SnCa(010) (No. 63) was studied in r2SCAN (remark: on (010), next to Ca), where its r2SCAN dissociative adsorption energy of NH3 (adjacent fragments) equals -0.68 eV. AlFeSi(110) (No. 107) was studied in r2SCAN (remark: on (110), N next to Al and Fe, H to Fe), where its r2SCAN dissociative adsorption energy of NH3 (adjacent fragments) equals -0.69 eV. The (010) surface of ScIn2 (Cmmm) was studied in r2SCAN (remark: on (010), N next to In and Sc, H to Sc), where its r2SCAN dissociative adsorption energy of NH3 (adjacent fragments) equals -0.96 eV.